1. pristine GaN (10-10) facet, Ga atom (bonded to 3 C, and to N of the surface) of intact adsorbed GaMe3, coverage 1.01 per nm²: r2SCAN ΔSCF on r2SCAN+rVV10 geometries (remark: not checked against measurements; at best metastable, as a reacted form is lower) ΔBE(Ga 2p3/2) relative to Ga bonded to 3 C in GaMe3(g) -2.26 eV, initial-state term of the Ga 2p3/2 BE shift, ref. Ga bonded to 3 C in gaseous GaMe3 -0.58 eV, final-state (screening) contribution to the Ga 2p3/2 core-level shift relative to Ga bonded to 3 C in gaseous GaMe3 -1.68 eV
2. hydroxylated β-Ga2O3(010), with 5.8 terminal OH and 5.8 bridging OH per nm², surface Ga atom (bonded to 4 O, and to 2 O of the adsorbate; 1.9 Å below the adsorbate-free surface's top heavy atom) beside the adsorbed product of the step OH* + AcOH → OAc* + H2O, coverage 0.73 per nm²: HSE06 ΔSCF on r2SCAN+rVV10 geometries (remark: its lab check passed, but had no case like this; the product may have lower forms) binding energy offset of the gallium 2p3/2 photoemission peak from the substrate's own peak 0.07 eV
3. bare In0.5Ga0.5As(110), surface Ga atom (bonded to 3 As, and to P of the adsorbate; 0.6 Å below the adsorbate-free surface's top heavy atom) beside intact adsorbed PH3, coverage 0.69 per nm²: PBEsol ΔSCF on r2SCAN+rVV10 geometries (remark: its lab check passed, but had no case like this; the alloy is an ordered stand-in) binding energy offset of the gallium 2p3/2 photoemission peak from the substrate's own peak 0.08 eV
4. pristine GaAs (110) facet, surface Ga atom (bonded to 3 As, and to O of the adsorbate; 0.4 Å below the adsorbate-free surface's top heavy atom) beside intact adsorbed hexafluoroacetylacetone (enol), coverage 0.74 per nm²: r2SCAN ΔSCF on r2SCAN+rVV10 geometries (remark: its lab check passed, but had no case like this) binding energy offset of the gallium 2p3/2 photoemission peak from the substrate's own peak 0.02 eV, Ga 2p3/2 BE shift from the substrate line (initial-state part only) -0.39 eV, final-state (screening) contribution to the Ga 2p3/2 binding energy shift from the substrate line 0.41 eV
5. hydroxylated rutile-phase SnO2(110) with 4.7 on-top OH and 4.7 bridging OH per square nanometre, Ga atom (in C2H6Ga; bonded to 2 C, and to 2 O of the surface) of the adsorbed product of the step O-H* + GaMe3 → O-GaMe2* + CH4, coverage 0.78 per nm²: PBEsol ΔSCF on r2SCAN+rVV10 geometries (remark: not checked against measurements; the product may have lower forms) ΔBE(Ga 2p3/2) relative to Ga bonded to 3 C in GaMe3(g) -1.00 eV
6. OH-terminated α-cristobalite SiO2(101) bearing 4.9 single Si–OH groups per square nanometer, Ga atom (bonded to 2 C and Cl, and to O of the surface) of intact adsorbed GaMe2Cl, coverage 0.61 per nm²: r2SCAN ΔSCF on r2SCAN+rVV10 geometries (remark: not checked against measurements) core-level Ga 2p3/2 binding-energy shift (relative to Ga bonded to 2 C and Cl in gaseous GaMe2Cl) -1.07 eV, initial-state part of the Ga 2p3/2 shift (relative to Ga bonded to 2 C and Cl in gaseous GaMe2Cl) -0.37 eV, final-state (screening) part of the Ga 2p3/2 shift (relative to Ga bonded to 2 C and Cl in gaseous GaMe2Cl) -0.70 eV
7. am-InGaZnO4 with a surface OH concentration of 6.9 per nm², Ga atom (bonded to 3 N, and to O of the surface) of intact adsorbed Ga(NMe2)3, coverage 0.86 per nm²: HSE06 ΔSCF on r2SCAN+rVV10 geometries (remark: its lab check passed, but had no case like this; one small patch, and a learned potential made the glass; the surface is metastable, as it has a lower form; a bond of the surface opens) binding energy offset of the gallium 2p3/2 photoemission peak from the substrate's own peak 0.22 eV